the reaction Rh(MeCp)(chd)* → Rh(cyclo[CH2CHCHCHCHCH])(MeCp)* + H* on Rh(211) precovered with 1.7 (MeCp) per nm², 1.78 nm² cell, chd: 1,3-cyclohexadiene by r2SCAN+rVV10//rev-vdW-DF2 (remark: the same calculation in rev-vdW-DF2 missed its lab check on clean surfaces' barriers; the layer has a lower arrangement that the search missed; the barrier may be too high, as the path starts above the reactants' lowest state; the saddle has no imaginary mode on a rigid slab; DFT didn't follow the whole path; the slab's lower magnetic state isn't used) => TS energy vs. gas-phase reactant -2.12 eV
reaction MoCp(CO)2(NO)* → MoCp(CO)(NO)* + CO* on Mo(110) precovered with 6.8 O per nm², 1.75 nm² cell by optB88-vdW//rev-vdW-DF2 (remark: the same calculation in rev-vdW-DF2 missed its lab check on clean surfaces' barriers; the barrier may be too high, as the path starts above the reactants' lowest state) => TS energy vs. gas-phase reactant -4.25 eV, E_TS(covered) − E_TS(clean), both relative to the gas phase 1.17 eV
decomposition of adsorbed Ru(acac)3 to adsorbed Ru(acac)2 and adsorbed acetylacetonate on the ruthenium (10-15) surface precovered with 5.9 oxygen atoms per square nanometer, 1.69 nm² cell, acac: acetylacetonate by RPBE//rev-vdW-DF2 (remark: the layer rearranges into a higher form than its reference, and a lower one may exist; the search may have missed a lower arrangement of the layer) => TS energy vs. gas-phase reactant 2.06 eV